HSE12s predicts that the (100) surface of Y2Ni2Ga [Immm] (8.3 Å film) has a DOS within ~0.2 eV of E_F of 0.517 states/eV per atom.

optB88-vdW gives CuGa₅Ti₄(1 1 0) [P4/m] (thickness t = 13.1 Å) a DOS within ~0.2 eV of E_F of 0.771 states/eV per atom.

PBEsol+SOC gives AsNpS [P4/nmm] (remark: doubtful: differences from other cells or methods may come from unequal k-meshes, smearings or other settings) a DOS within ~0.2 eV of E_F of 1.833 states/eV per atom, a largest local magnetic moment (spin contribution) of 3.051 Bohr magnetons and a maximum magnitude of the site-projected orbital moment of 2.261 Bohr magnetons.

DFT (PBEsol) gives MoPt₈ [I4/mmm] a DOS within ~0.2 eV of E_F of 0.984 states/eV per atom.

r2SCAN+SOC predicts that CuHf₄Rh(1 1 0) [P4/mmm] (thickness t = 9.0 Å) has a DOS within ~0.2 eV of E_F of 0.718 states/eV per atom.

HSEsol predicts that Al₆Fe₅Mn(0 1 0) [Cmmm] (thickness t = 6.1 Å) has a DOS within ~0.2 eV of E_F of 0.232 states/eV per atom, a spin polarization near the Fermi level of 17.62 % and a largest local magnetic moment (spin contribution) of 3.639 Bohr magnetons.

DFT (PBEsol) predicts that Ni₅Ta(1 1 0) [C2/m] (thickness t = 12.8 Å) has a DOS within ~0.2 eV of E_F of 0.892 states/eV per atom.

AM05 predicts that Ti3W4 [Fmm2] has a DOS within ~0.2 eV of E_F of 1.198 states/eV per atom.

rev-vdW-DF2 gives BiCaRh(0 1 0) [Pnma] (thickness t = 4.7 Å) a DOS within ~0.2 eV of E_F of 0.601 states/eV per atom.

HSE06 hybrid DFT gives the (100) surface of Sc3PdO [I4/mcm] (9.0 Å film) a DOS within ~0.2 eV of E_F of 0.558 states/eV per atom.

DFT (PBEsol) predicts that Al₂Co₃Mg(1 1 0) [P4/mmm] (thickness t = 8.1 Å) has a DOS within ~0.2 eV of E_F of 1.135 states/eV per atom, a spin polarization near the Fermi level of -61.10 % and a largest local magnetic moment (spin contribution) of 0.863 Bohr magnetons.

HSE06 hybrid DFT predicts that Al₃N₄Ti(1 0 0) [I4/mmm] (thickness t = 6.2 Å) has a DOS within ~0.2 eV of E_F of 0.220 states/eV per atom.

HSE06 hybrid DFT gives HfMoSi(101̄0) [P6̄2m] (thickness t = 12.1 Å) a DOS within ~0.2 eV of E_F of 0.530 states/eV per atom.

r2SCAN meta-GGA gives AuBaIn₂Si(1 0 0) [I4mm] (thickness t = 4.6 Å) a DOS within ~0.2 eV of E_F of 0.531 states/eV per atom.

BLYP predicts that HfMnSb₂(101̄0) [P3̄m1] (thickness t = 13.7 Å) has a DOS within ~0.2 eV of E_F of 0.642 states/eV per atom, a spin polarization near the Fermi level of -0.80 % and a largest local magnetic moment (spin contribution) of 3.614 Bohr magnetons.

DFT-LDA gives AlAu₂Ca(1 0 0) [Pnma] (thickness t = 7.5 Å) a DOS within ~0.2 eV of E_F of 0.497 states/eV per atom.

DFT-LDA gives Ir₃Mg₂Zr(0 1 0) [Cmmm] (thickness t = 13.4 Å) a DOS within ~0.2 eV of E_F of 0.540 states/eV per atom.

HSE06 hybrid DFT gives Ir₂La₅Zn₅(1 0 0) [C2/m] (thickness t = 11.5 Å) a DOS within ~0.2 eV of E_F of 0.701 states/eV per atom.

DFT (PBEsol) gives Al₃GaN₃Sb [P3m1] a DOS within ~0.2 eV of E_F of 0.141 states/eV per atom.

DFT (PBEsol) gives NiTi₂(0 1 0) [Cmcm] (thickness t = 8.6 Å) a DOS within ~0.2 eV of E_F of 1.324 states/eV per atom.

DFT (PBEsol) predicts that B₂CoMn(0 1 0) [Pmc2₁] (thickness t = 11.9 Å) has a DOS within ~0.2 eV of E_F of 0.679 states/eV per atom, a spin polarization near the Fermi level of -49.61 % and a largest local magnetic moment (spin contribution) of 2.781 Bohr magnetons.

HSE06 hybrid DFT gives Y3Pd2 [P4/mbm] a DOS within ~0.2 eV of E_F of 0.598 states/eV per atom.

r2SCAN meta-GGA predicts that a (100) surface slab of CuNiO₂ (≈7-Å-thick layer with the outermost Cu substituted by Na, indices in the ordered crystal's lattice basis) has a DOS within ~0.2 eV of E_F of 0.462 states/eV per atom, a spin polarization near the Fermi level of -55.26 % and a largest local magnetic moment (spin contribution) of 0.950 Bohr magnetons.

DFT-LDA gives a 2D slab of MnTaTe₂ [P2₁/c] (2-layer) a DOS within ~0.2 eV of E_F of 0.783 states/eV per atom.

r2SCAN+SOC gives PdTa₃(1 0 0) [Cmmm] (thickness t = 6.9 Å) a DOS within ~0.2 eV of E_F of 1.094 states/eV per atom.

HSEsol gives In₂Mg(0 1 0) [Cm] (thickness t = 5.0 Å) (remark: doubtful) a DOS within ~0.2 eV of E_F of 0.285 states/eV per atom.

DFT (PBEsol) gives Ca₄Pd₅Zr(1 1 0) [P4/mmm] (thickness t = 9.7 Å) (remark: doubtful) a DOS within ~0.2 eV of E_F of 0.534 states/eV per atom.

HSE06 hybrid DFT predicts that the (110) surface of TiNb [I4/mmm] (8.2 Å film) has a DOS within ~0.2 eV of E_F of 0.917 states/eV per atom.

HSE06 hybrid DFT predicts that a (110) surface slab of Sc₂ZnZr (roughly 9 angstroms thick, using the ordered phase's crystallographic axes) has a DOS within ~0.2 eV of E_F of 0.452 states/eV per atom.

r2SCAN+rVV10 gives Ge₆Mo₂W(0 0 1) [Fmmm] (thickness t = 14.0 Å) a DOS within ~0.2 eV of E_F of 0.557 states/eV per atom.

HSE06 hybrid DFT gives Cr₂O₈Sr₃(1 0 0) [C2] (thickness t = 12.9 Å) (remark: doubtful: the run may have ended in a false, metastable or unconverged electronic or spin state) a DOS within ~0.2 eV of E_F of 0.162 states/eV per atom, a spin polarization near the Fermi level of 100 % and a largest local magnetic moment (spin contribution) of 1.313 Bohr magnetons.

DFT (PBEsol) predicts that the (11-20) surface of BaPdZnAl [R3m] (6.5 Å film) has a DOS within ~0.2 eV of E_F of 0.476 states/eV per atom.